Sr2ZrTiO6 (I4/m), (100) surface, 5.6 Å film
functional: DFT (LDA)
IP: 5.73 eV

Sb4Se3Te3 (P1, no. 1)
functional: r²SCAN0
calculated width of the largest electronic gap close to E_F: 1.261 eV
calculated energy gap between occupied and unoccupied states: 1.261 eV
measured: Sb2Se1.5Te1.5 (alloy): optical gap 0.09 eV (optical properties)

Bi2O2S (I4/mmm), (100) surface, 5.7 Å film
functional: DFT-PBEsol
surface energy σ: 0.89 J m-2

FeCoB (Fmmm), Mn substituting for Fe, 1 in 12
functional: PET-OMat-S (machine-learned potential)
substitution energy E_sub: -0.01 eV

HgMnO3 (Pm-3m)
functional: DFT (r2SCAN)
remark: doubtful
electronic DOS in a window of about ±0.4 eV centered on the Fermi energy: 0.160 states/eV per atom
near-E_F spin polarization: 19.34 %

Ge4Te3Se, sheet
functional: DFT-PBE
average nearest-neighbor distance: 2.657 Å
geometric thickness (center to center of the outermost atoms): 3.082 Å
lattice constant a: 8.363 Å
unit-cell edge length b: 8.708 Å
average bond length from Se to its 3 closest atoms: 2.607 Å
average bond length from Te to its 3 closest atoms: 2.835 Å

SrAlSi (P-6m2, no. 187), indium substituting for aluminum, 1 out of 8
functional: DFT (LDA)
remark: doubtful: it includes the strain energy of another functional's geometry
substitution energy E_sub: 0.19 eV

Cd3CoSeS3 (Amm2, no. 38)
functional: DFT-PBE
mass per unit volume: 4.776 g/cm3
average nearest-neighbor distance: 2.465 Å
lattice constant a: 4.112 Å
unit-cell edge length b: 8.267 Å
c lattice constant: 11.69 Å
average bond length from S to its 4 closest atoms: 2.510 Å